Simulation summary

According to PW91, GaInNSb(11-20) surface [R3m, No. 160] (film 5.8 angstroms in thickness) (remark: doubtful) has an electronic density of states near the Fermi level (within about 0.2 eV) of 0.144 states/eV per atom.

At the PET-OMAD-S (machine-learned potential) level, ordered Si$_{1.5}$Ge$_{0.5}$C(100) surface [I-4m2, No. 119] (film 9.7 angstroms in thickness) shows a surface energy γ of 1.30 J/m2.

At the PBE+D3(BJ) level, the (010) surface of Al5GaSb6 [Cm] (6.6 Å film) (remark: doubtful: it includes the strain energy of another functional's geometry) shows a surface energy γ of 0.82 J/m2.

According to HSE06@PBE, a neutral Se-site vacancy ($\mathrm{V_{Se}}$) in wurtzite ZnSe [P6$_3$mc, No. 186] (+2% biaxial strain in the (0001) plane, 36-atom supercell) has a computed largest E$_g$ near the Fermi energy of 2.196 eV and a computed E$_{gap}$ (HOMO-LUMO) of 2.196 eV. Experimentally, undoped ZnSe (wurtzite, P63mc) has a band gap of 2.8 eV (0 K, direct).

At the GGA-PBEsol level, substitutional Ag on the Cu site ($\mathrm{Ag_{Cu}}$) in Cu$_4$YLi [F-43m, No. 216] (1 of 16 replaced) shows an a of 7.095 Å, a ⟨d⟩ from the doped site to its 6 NNs of 2.582 Å and a ΔV/V (per-atom volumes) of 1.978 %.

According to r2SCAN meta-GGA, a neutral Mo-site vacancy ($\mathrm{V_{Mo}}$) in ordered W$_{0.5}$Mo$_{0.5}$P$_{1.5}$As$_{0.5}$ [Cm, No. 8] (36-atom simulation cell, with respect to the elemental phases) (remark: doubtful: it includes the strain energy of another functional's geometry) has an E$_{form}$ of 3.22 eV.

According to revPBE, chalcopyrite AlCuTe$_2$(110) surface (film 8.6 angstroms in thickness) has an E$_{vac}$ − E$_{VBM}$ of 4.68 eV.

At the HSE06@PBE level, the (0001) surface of α-quartz GeO2 [P3221] (7.6 Å film) shows a computed band gap of 4.55 eV. In the lab, bulk GeO2 (hexagonal, quartz type, P3121) shows a band gap of 6.6 eV.